First-principles data

According to scalar-relativistic r²SCAN, an isolated neutral Si–Bi atom pair (zero of energy at infinitely separated atoms, lowest electronic state obtained) (remark: not checked against measurements) has an energy relative to the separated atoms at R = 0.6 Å of 981.6 eV, an energy relative to the separated atoms at R = 0.7 Å of 595.2 eV, an energy relative to the separated atoms at R = 0.8 Å of 365.9 eV and an energy relative to the separated atoms at R = 0.9 Å of 227.7 eV. According to scalar-relativistic PBE0, an isolated pair of neutral N and Al atoms (lowest electronic state found, relative to the separate atoms) (remark: not checked against measurements) has an energy relative to the separated atoms at R = 0.7 Å of 88.67 eV, an energy relative to the separated atoms at R = 0.8 Å of 57.14 eV, an energy relative to the separated atoms at R = 0.9 Å of 37.16 eV, an energy relative to the separated atoms at R = 1 Å of 23.18 eV, an energy relative to the separated atoms at R = 1.1 Å of 13.25 eV and an energy relative to the separated atoms at R = 1.2 Å of 6.572 eV. At the scalar-relativistic CCSD(T) level, an isolated neutral N–La atom pair (zero of energy at infinitely separated atoms, lowest electronic state obtained) (remark: not checked against measurements) shows an energy relative to the separated atoms at R = 0.2 Å of 7229.9 eV, an energy relative to the separated atoms at R = 0.25 Å of 4445.7 eV, an energy relative to the separated atoms at R = 0.3 Å of 2930.6 eV, an energy relative to the separated atoms at R = 0.35 Å of 2040.1 eV, an energy relative to the separated atoms at R = 0.4 Å of 1461.2 eV and an energy relative to the separated atoms at R = 0.45 Å of 1060.5 eV. At the scalar-relativistic MP2 level, an isolated pair of neutral Tc and Pb atoms (lowest electronic state found, relative to the separate atoms) (remark: not checked against measurements) shows an energy relative to the separated atoms at R = 0.5 Å of 4003.7 eV, an energy relative to the separated atoms at R = 0.6 Å of 2217.8 eV, an energy relative to the separated atoms at R = 0.7 Å of 1290.0 eV, an energy relative to the separated atoms at R = 0.8 Å of 763.6 eV, an energy relative to the separated atoms at R = 0.9 Å of 465.7 eV and an energy relative to the separated atoms at R = 1 Å of 294.3 eV. At the scalar-relativistic CCSD(T) level, an isolated neutral Kr–Cs atom pair (zero of energy at infinitely separated atoms, lowest electronic state obtained) (remark: not checked against measurements) shows an energy relative to the separated atoms at R = 0.4 Å of 5376.5 eV, an energy relative to the separated atoms at R = 0.45 Å of 3824.5 eV, an energy relative to the separated atoms at R = 0.5 Å of 2823.9 eV, an energy relative to the separated atoms at R = 0.6 Å of 1652.2 eV, an energy relative to the separated atoms at R = 0.7 Å of 996.8 eV and an energy relative to the separated atoms at R = 0.8 Å of 611.0 eV. According to scalar-relativistic PBE0, an isolated neutral He–Cs atom pair (zero of energy at infinitely separated atoms, lowest electronic state obtained) (remark: not checked against measurements) has an energy relative to the separated atoms at R = 0.1 Å of 7344.6 eV, an energy relative to the separated atoms at R = 0.125 Å of 5092.6 eV, an energy relative to the separated atoms at R = 0.15 Å of 3735.7 eV, an energy relative to the separated atoms at R = 0.2 Å of 2230.7 eV, an energy relative to the separated atoms at R = 0.25 Å of 1428.3 eV and an energy relative to the separated atoms at R = 0.3 Å of 955.5 eV. According to scalar-relativistic Hartree-Fock, an isolated pair of neutral As and Ag atoms (lowest electronic state found, relative to the separate atoms) (remark: not checked against measurements) has an energy relative to the separated atoms at R = 0.3 Å of 9544.4 eV, an energy relative to the separated atoms at R = 0.4 Å of 4498.6 eV, an energy relative to the separated atoms at R = 0.45 Å of 3218.2 eV, an energy relative to the separated atoms at R = 0.5 Å of 2286.2 eV, an energy relative to the separated atoms at R = 0.6 Å of 1238.3 eV and an energy relative to the separated atoms at R = 0.7 Å of 731.5 eV. At the scalar-relativistic r²SCAN level, an isolated neutral He–Mo atom pair (zero of energy at infinitely separated atoms, lowest electronic state obtained) (remark: not checked against measurements) shows an energy relative to the separated atoms at R = 1.3 Å of 6.193 eV, an energy relative to the separated atoms at R = 1.4 Å of 4.353 eV, an energy relative to the separated atoms at R = 1.5 Å of 2.990 eV, an energy relative to the separated atoms at R = 1.6 Å of 2.093 eV, an energy relative to the separated atoms at R = 1.8 Å of 1.096 eV and an energy relative to the separated atoms at R = 2 Å of 0.626 eV. At the scalar-relativistic CCSD(T) level, an isolated neutral Ba–Ta atom pair (zero of energy at infinitely separated atoms, lowest electronic state obtained) (remark: not checked against measurements; lacks spin-orbit coupling, which matters here) shows an energy relative to the separated atoms at R = 2.6 Å of -0.608 eV. According to scalar-relativistic ωB97M-V, an isolated neutral Ba–Au atom pair (zero of energy at infinitely separated atoms, lowest electronic state obtained) (remark: not checked against measurements) has an energy relative to the separated atoms at R = 1.5 Å of 38.72 eV, an energy relative to the separated atoms at R = 1.6 Å of 25.07 eV, an energy relative to the separated atoms at R = 1.8 Å of 10.16 eV, an energy relative to the separated atoms at R = 2 Å of 3.365 eV, an energy relative to the separated atoms at R = 2.2 Å of 0.180 eV and an energy relative to the separated atoms at R = 2.4 Å of -1.347 eV. At the scalar-relativistic LDA level, an isolated pair of neutral Al and Rh atoms (lowest electronic state found, relative to the separate atoms) (remark: not checked against measurements) shows an energy relative to the separated atoms at R = 0.5 Å of 1104.0 eV, an energy relative to the separated atoms at R = 0.6 Å of 625.5 eV, an energy relative to the separated atoms at R = 0.7 Å of 376.9 eV, an energy relative to the separated atoms at R = 0.8 Å of 235.1 eV, an energy relative to the separated atoms at R = 0.9 Å of 147.6 eV and an energy relative to the separated atoms at R = 1 Å of 91.34 eV. At the scalar-relativistic r²SCAN level, an isolated neutral As–Sb atom pair (zero of energy at infinitely separated atoms, lowest electronic state obtained) (remark: not checked against measurements) shows an energy relative to the separated atoms at R = 0.3 Å of 10076.7 eV, an energy relative to the separated atoms at R = 0.35 Å of 6813.6 eV, an energy relative to the separated atoms at R = 0.4 Å of 4816.6 eV, an energy relative to the separated atoms at R = 0.45 Å of 3392.9 eV, an energy relative to the separated atoms at R = 0.5 Å of 2438.7 eV and an energy relative to the separated atoms at R = 0.6 Å of 1367.7 eV.